Simulation summary

| compound | case | functional | remark | Q_Bader(adsorbate), net [e] | adsorbate-induced work function change [eV] |
|---|---|---|---|---|---|
| SiH2(NHtBu)2 adsorbed on Ru(0001), with a full layer of H in fcc hollows | molecularly adsorbed at 0.63 per nm² | r²SCAN+rVV10 | at best metastable, as a reacted form is lower in r2SCAN+rVV10 | 0.33 | -0.86 |